Crystal & Space group & System & Method & Remark & Result \\
\hline
Pb2ScSbO6 & Fm-3m, cubic & - & HSE06 & - & calculated smallest direct gap 4.054 eV \\
TiSn3O8 & Immm & -4.5% uniaxial strain along [100], other dimensions held & PBE & - & calculated smallest direct gap 2.177 eV \\
kalsilite (AlKSiO4) & P6_3, hexagonal & - & WC & - & hole effective mass mh* harmonically averaged over directions 1.892 m0 \\
ordered LiTa0.5Nb0.5O3 & R3, rhombohedral & +1.6% biaxial strain in (0001), no Poisson relaxation & mBJ & doubtful & electron effective mass m* 1.92 m0 \\
GaCuPCl & R3m, rhombohedral & +4.5% [0001] uniaxial strain & PET-MAD-S 1.6 (machine-learned potential) & without LO-TO splitting & highest Γ-point phonon frequency 398 1/cm \\
Ga3AsSb2 & Imm2, orthorhombic & - & r2SCAN & - & bulk modulus B 59 GPa \\
Mn2PBr & Cm, monoclinic & - & PBE & - & lattice parameter a 6.794 Å; length of lattice vector b 3.626 Å; lattice constant c 6.487 Å; calculated density 4.603 g/cc; average nearest-neighbor distance ⟨dNN⟩ 2.397 Å; conventional unit-cell parameter β 94.66 deg \\
Nb2TaAsO10 & Pm, monoclinic & -3% [010] uniaxial strain & r2SCAN & - & hole effective mass mh* harmonically averaged over directions 1.819 m0; strain energy Es 8.571 meV per atom; tension-positive uniaxial stress -6.722 GPa \\